Compound & Space group & Case & Functional & Remark & Result \\
\hline
HfInSe$_2$ & R3m & - & r²SCAN & - & density of states within about 0.2 eV of the Fermi level 0.391 states/eV per atom; mean Fermi velocity 5.267 10⁵ m/s \\
Ta$_3$Nb$_2$Fe & Cmmm & - & HSEsol & - & density of states within about 0.2 eV of the Fermi level 0.935 states/eV per atom; spin polarisation near the Fermi level 3.16 %; largest spin moment on one atom 2.795 μB \\
La2GaTe & R-3m & (11-20) surface, 10.8 Å film & GGA-PBEsol & - & density of states within about 0.2 eV of the Fermi level 0.772 states/eV per atom \\
L12 MnPd$_3$ & - & (111) surface, 8.9 Å thick film & r²SCAN & doubtful & density of states within about 0.2 eV of the Fermi level 0.775 states/eV per atom; spin polarisation near the Fermi level -31.86 % \\
VIr8 & - & (110) film, about 11 Å thick ({100} on the underlying cubic axes) & SOGGA & - & density of states within about 0.2 eV of the Fermi level 1.097 states/eV per atom \\
Zr$_3$RhCo$_2$Ga$_3$ & P$\bar{6}$2m & (10$\bar{1}$0) surface, 18.0 Å thick film & HSE & - & density of states within about 0.2 eV of the Fermi level 0.490 states/eV per atom \\
MnRuIrGe & F$\bar{4}$3m & - & r²SCAN & - & density of states within about 0.2 eV of the Fermi level 0.555 states/eV per atom; mean Fermi velocity 3.231 10⁵ m/s; spin polarisation near the Fermi level 91.72 %; largest spin moment on one atom 3.693 μB \\
RhNiCu$_2$ & C2/m & - & r²SCAN & - & density of states within about 0.2 eV of the Fermi level 1.157 states/eV per atom; mean Fermi velocity 2.819 10⁵ m/s; shear modulus (Hill average) 76.40 GPa; Young's modulus (Hill average) 204.0 GPa; Poisson's ratio (Hill average) 0.335; longitudinal speed of sound in a polycrystal 5.516 km/s \\
Ca$_4$Au$_2$Ge & R$\bar{3}$m & (10$\bar{1}$1) surface, 12.9 Å thick film & v2-sregTM & - & density of states within about 0.2 eV of the Fermi level 0.438 states/eV per atom \\
Rh4Pt5 & - & (110) film, about 12 Å thick ({100} on the underlying cubic axes), with Ni for the outermost Pt & r²SCAN & - & density of states within about 0.2 eV of the Fermi level 1.211 states/eV per atom; spin polarisation near the Fermi level -4.23 %; largest spin moment on one atom 1.236 μB \\
WMo & Cmme & - & optB88-vdW & - & density of states within about 0.2 eV of the Fermi level 0.570 states/eV per atom; mean Fermi velocity 7.056 10⁵ m/s \\
Ca$_4$PdAg & P4/mcc & (110) surface, 10.4 Å thick film & r²SCAN & - & density of states within about 0.2 eV of the Fermi level 0.628 states/eV per atom \\